MoTaS<sub>2</sub>Te<sub>2</sub> (space group P3m1, no. 156) by LAK (remark: doubtful: it includes the strain energy of another functional's geometry) → formation energy -0.6 eV/atom
willemite-II Si<sub>3</sub>N<sub>4</sub> (space group I-43d, no. 220) by PBE (remark: doubtful) → formation energy -1.0 eV/atom; vs measured: Si3N4 (β, P63): formation enthalpy = -827.8 kJ/mol, or -1.226 eV/atom
GaIn3O6 (space group Cm), +1.6% biaxial strain in the (001) plane by PBE → energy relative to the unstrained cell 2.419 meV/atom, mean in-plane stress, positive in tension 2.006 GPa
ordered Hf<sub>0.75</sub>Zr<sub>0.25</sub>O<sub>2</sub> (space group P2/m, no. 10), at 3 GPa by WC → computed band gap 3.7 eV
zinc vanadium tantalum oxide Zn<sub>2</sub>V<sub>2</sub>Ta<sub>2</sub>O<sub>9</sub> (space group P-3c1, no. 165) by r2SCAN → net magnetic moment 0.0 μB/atom
intermetallic Mn<sub>2</sub>PtPd<sub>2</sub>Ni<sub>3</sub> (space group Pmm2, no. 25) by PET-OMat-S (machine-learned potential) → bulk modulus 154 GPa
intermetallic AgCu<sub>6</sub>In<sub>5</sub> (space group P3m1, no. 156), at 2 GPa by r2SCAN → density of states within about 0.4 eV of the Fermi level 0.330 states/eV per atom
zinc indium gallium telluride ZnInGaTe<sub>4</sub> (space group C2, no. 5) by PBEsol (remark: doubtful: it relaxed to a cell whose proportions differ from the given one's by over 8%) → bulk modulus 33 GPa